Simulation summary

| Compound | Symmetry | Case | Method | Remark | Result |
|---|---|---|---|---|---|
| ordered WS1.25Se0.75 | P3m1, #156 | - | GFN1-xTB (tight binding) | doubtful: it relaxed to a cell whose proportions differ from the given one's by over 8% | min. optical phonon freq. at Γ (imag. as negative) 16.36 cm^-1 |
| In3AlAs3Sb | Pmm2, #25 | - | HSE06 hybrid DFT | - | min. optical phonon freq. at Γ (imag. as negative) 44.59 cm^-1 |
| Mn3Sn2Al | Cmmm, #65 | - | r2SCAN meta-GGA | not the ground state | min. optical phonon freq. at Γ (imag. as negative) 88.80 cm^-1 |
| CaLaIrGa | Amm2, #38 | - | DFT (PBEsol) | - | min. optical phonon freq. at Γ (imag. as negative) 84.95 cm^-1; electron-phonon coupling constant λ 0.402; electronic mean free path ℓ at room temperature 4.535 nm |
| Al6P5As | P-4m2, #115 | -1.6% axial strain in the [001] direction | r2SCAN meta-GGA | - | min. optical phonon freq. at Γ (imag. as negative) 84.31 cm^-1; average lattice thermal conductivity at room temperature 55.90 W/m-K; κ_lat ⊥ c at room temperature 65.62 W/m-K; lattice thermal conductivity κL along c at room temperature 36.43 W/m-K; isotopically pure lattice thermal conductivity κ_pure at room temperature, averaged over x, y and z 55.90 W/m-K |
| MgCd2Hg2Se5 | R3m | - | PET-OMat-S (machine-learned potential) | - | min. optical phonon freq. at Γ (imag. as negative) 18.55 cm^-1 |
| EuNi3 | R-3m | - | SevenNet-0 (machine-learned potential) | - | min. optical phonon freq. at Γ (imag. as negative) 68.05 cm^-1 |
| VZr2S3Se3 | P3m1, #156 | - | rVV10 | - | min. optical phonon freq. at Γ (imag. as negative) 24.91 cm^-1 |
| stannite copper cadmium germanium selenide | I-42m, #121 | - | DFT (PBEsol) | - | min. optical phonon freq. at Γ (imag. as negative) 44.16 cm^-1; average lattice thermal conductivity at room temperature 4.300 W/m-K; κ_lat ⊥ c at room temperature 4.416 W/m-K; lattice thermal conductivity κL along c at room temperature 4.068 W/m-K; isotopically pure lattice thermal conductivity κ_pure at room temperature, averaged over x, y and z 4.356 W/m-K |
| AlSbSe3 | C2/m, #12 | - | MACE-MPA-0+D3(BJ) (machine-learned potential) | - | min. optical phonon freq. at Γ (imag. as negative) 31.40 cm^-1 |
| Zn4Sn2TeSe5 | C2/m, #12 | - | r2SCAN meta-GGA | - | min. optical phonon freq. at Γ (imag. as negative) -36.41 cm^-1 |
| VNi6Sn | P4/mmm | - | r2SCAN meta-GGA | - | min. optical phonon freq. at Γ (imag. as negative) 122.1 cm^-1 |
| SrSn2N2 | R-3m, #166 | - | DFT-LDA | doubtful: it relaxed to a cell whose proportions differ from the given one's by over 8% | min. optical phonon freq. at Γ (imag. as negative) 73.08 cm^-1 |
| ordered Hg0.25Mg0.75Te | Amm2, #38 | - | HSE06 hybrid DFT | - | min. optical phonon freq. at Γ (imag. as negative) 26.68 cm^-1 |
| Cd2Hg2ZnSe5 | Cm | +0.75% biaxial strain in the (001) plane | Stillinger-Weber (force field) | - | min. optical phonon freq. at Γ (imag. as negative) 52.50 cm^-1 |
| cobalt digermanide | Cmce, #64 | +3% (100) biaxial strain | r2SCAN meta-GGA | - | min. optical phonon freq. at Γ (imag. as negative) 107.8 cm^-1 |
| In2Ga4PAs5 | Pmm2, #25 | -2.4% axial strain in the [001] direction | r2SCAN meta-GGA | - | min. optical phonon freq. at Γ (imag. as negative) 52.13 cm^-1 |
| CsLiTe | P-6m2, #187 | - | DFT (PBEsol) | - | min. optical phonon freq. at Γ (imag. as negative) 62.45 cm^-1; mean electronic dielectric constant ε∞ 4.491; average lattice thermal conductivity at room temperature 1.477 W/m-K; κ_lat ⊥ c at room temperature 1.618 W/m-K; lattice thermal conductivity κL along c at room temperature 1.195 W/m-K; isotopically pure lattice thermal conductivity κ_pure at room temperature, averaged over x, y and z 1.523 W/m-K |
| SrBiSe3 | C2/m, #12 | - | r2SCAN meta-GGA | - | min. optical phonon freq. at Γ (imag. as negative) 39.60 cm^-1 |
| Ti3Te5Se | R3 | - | rVV10 | - | min. optical phonon freq. at Γ (imag. as negative) 84.88 cm^-1 |
| SrRh2B2N | I4/mmm, #139 | 2.5 GPa | HSE06 hybrid DFT | - | min. optical phonon freq. at Γ (imag. as negative) 129.1 cm^-1 |
| YZr2N3 | I4/mmm, #139 | under biaxial strain of +1% in the (001) plane, other dimensions fixed | HSE06 hybrid DFT | - | min. optical phonon freq. at Γ (imag. as negative) 178.0 cm^-1 |
| RbKNaP | P6_3mc, #186 | - | DFT (PBEsol) | - | min. optical phonon freq. at Γ (imag. as negative) 52.82 cm^-1 |
| Sr4GeTeI2 | P2/m, #10 | +1.5% axial strain in the [100] direction | DFT (PBEsol) | - | min. optical phonon freq. at Γ (imag. as negative) 32.69 cm^-1 |